[r²SCAN] CaCu6Ge2 (P4/mmm): product of λ and the phonons' mean square energy in r2SCAN = 75 meV², logarithmic mean energy of the phonons that couple in r2SCAN = 10.9 meV
[r²SCAN] Hf2ZrO (Cc): product of λ and the phonons' mean square energy in r2SCAN = 104 meV², logarithmic mean energy of the phonons that couple in r2SCAN = 16.5 meV, depairing current density without defects = 0.00 MA/cm²